DFT results

MgSnAsP (Pna2$_{1}$, #33), wavelength: 470, thickness: 500, diameter: 20, bias: 1.2, gap: HSE06, bands: semilocal | a photodiode's simulation (drift-diffusion, with HSE06's gap and AMSET on r²SCAN's bands) | quantum efficiency η at λ = 470 nm: 100 % | photocurrent density at saturation: 8573.3 A/cm²